Simulation summary

Ca4IrCu in No. 15
functional: r²SCAN
Ir 5d orbital occupancy per atom: 8.8
mean energy of the filled iridium 5d states measured from the Fermi level: -2.06 eV
Cu 3d orbital occupancy per atom: 9.9
mean energy of the filled copper 3d states measured from the Fermi level: -2.82 eV

SrPbI4 in No. 10
functional: r2SCAN+rVV10
Pb 6s orbital occupancy per atom: 2.0
occupied Pb 6s band centre relative to the VBM: -6.70 eV
Pb 6p orbital occupancy per atom: 1.6
I 5p orbital occupancy per atom: 5.5
occupied I 5p band centre relative to the VBM: -1.31 eV

Ni6In2C in No. 225
functional: r²SCAN
C 2p orbital occupancy per atom: 3.4
mean energy of the filled carbon 2p states measured from the Fermi level: -5.90 eV

CsKTlCl3 in P21/m
functional: r2SCAN+rVV10
Cs 5p orbital occupancy per atom: 6.0
occupied Cs 5p band centre relative to the VBM: -6.57 eV
K 3p orbital occupancy per atom: 6.0
occupied K 3p band centre relative to the VBM: -11.75 eV
Tl 6s orbital occupancy per atom: 1.9
occupied Tl 6s band centre relative to the VBM: -3.17 eV

InAsO4 in Pnma
functional: r²SCAN
In 5s orbital occupancy per atom: 0.5
occupied In 5s band centre relative to the VBM: -5.18 eV
In 5p orbital occupancy per atom: 0.7
occupied In 5p band centre relative to the VBM: -3.48 eV
As 4s orbital occupancy per atom: 0.6
occupied As 4s band centre relative to the VBM: -8.16 eV

Li4TlBr5 in No. 156
functional: r2SCAN+rVV10
Tl 6s orbital occupancy per atom: 1.9
occupied Tl 6s band centre relative to the VBM: -3.82 eV
Tl 6p orbital occupancy per atom: 0.9
Br 4p orbital occupancy per atom: 5.7
occupied Br 4p band centre relative to the VBM: -1.51 eV

C12H32Cl2CuN4O8 in No. 2
functional: r2SCAN+rVV10
C 2p orbital occupancy per atom: 3.0
occupied C 2p band centre relative to the VBM: -5.45 eV
O 2p orbital occupancy per atom: 4.7
occupied O 2p band centre relative to the VBM: -4.20 eV
Cl 3p orbital occupancy per atom: 1.4
occupied Cl 3p band centre relative to the VBM: -8.73 eV

Nb6SnTe in No. 200
functional: r²SCAN
Nb 4d orbital occupancy per atom: 4.4
mean energy of the filled niobium 4d states measured from the Fermi level: -1.85 eV
Sn 5s orbital occupancy per atom: 1.2
mean energy of the filled tin 5s states measured from the Fermi level: -8.43 eV
Sn 5p orbital occupancy per atom: 2.8
mean energy of the filled tin 5p states measured from the Fermi level: -3.20 eV

MnCr3P6Te2O24 in No. 1
functional: r2SCAN+U
Mn 3d orbital occupancy per atom: 5.2
occupied Mn 3d band centre relative to the VBM: -1.87 eV
Cr 3d orbital occupancy per atom: 4.0
occupied Cr 3d band centre relative to the VBM: -2.88 eV
P 3p orbital occupancy per atom: 1.0
occupied P 3p band centre relative to the VBM: -6.24 eV

TiRh3Ga2 in Cmmm
functional: r²SCAN
Ga 4p orbital occupancy per atom: 2.2
mean energy of the filled gallium 4p states measured from the Fermi level: -4.49 eV

TaPdPt in No. 40
functional: r²SCAN
Ta 5d orbital occupancy per atom: 3.8
mean energy of the filled tantalum 5d states measured from the Fermi level: -3.39 eV
Pd 4d orbital occupancy per atom: 9.2
mean energy of the filled palladium 4d states measured from the Fermi level: -3.68 eV
Pt 5d orbital occupancy per atom: 8.9
mean energy of the filled platinum 5d states measured from the Fermi level: -3.99 eV

Y5GeSe4 in No. 87
functional: r²SCAN
Y 4d orbital occupancy per atom: 2.1
Ge 4s orbital occupancy per atom: 1.3
mean energy of the filled germanium 4s states measured from the Fermi level: -8.85 eV
Ge 4p orbital occupancy per atom: 3.3
mean energy of the filled germanium 4p states measured from the Fermi level: -2.31 eV
Se 4p orbital occupancy per atom: 4.6